2H-molybdenum disulphide (space group P6₃/mmc), substitutional potassium impurity at the molybdenum site (K_{Mo}) by DD-RSH-CAM → d_min(K–S), q = 0 2.60 Å, K dopant offset from the lattice site at q = 0 0.59 Å, d_min(K–S), q = -1 2.62 Å, K dopant offset from the lattice site at q = -1 0.40 Å, d_min(K–S), q = -2 2.67 Å, K dopant offset from the lattice site at q = -2 0.04 Å